We ran SevenNet-l3i5+D3(BJ) (machine-learned potential) on Ca2LaNbO6 (C2/m) and found that its formation energy is -3.05 eV/atom.
When Na2Ba2BiSb (P-4m2) is calculated with r2SCAN meta-GGA, the formation energy is -0.94 eV/atom.
We ran HSE06 hybrid DFT on B5N2P2As (R3m) and found that its formation energy is -0.12 eV/atom.
We ran r2SCAN meta-GGA on Sc2Al3AgSe8 (Imm2) and found that its formation energy is -1.21 eV/atom.
We ran DFT (PBEsol) on ScSi2NbO8 (I-4m2) and found that its formation energy is -3.01 eV/atom.
When SnCd3Se2Te2 (R3m) is calculated with r2SCAN meta-GGA (remark: doubtful: it includes the strain energy of another functional's geometry), the formation energy is -0.47 eV/atom.
When VZrCrRu (P4mm) is calculated with r2SCAN meta-GGA (remark: doubtful), the formation energy is -0.16 eV/atom.
When InAl5P6 (C222) is calculated with LAK (remark: doubtful: it includes the strain energy of another functional's geometry), the formation energy is -0.70 eV/atom.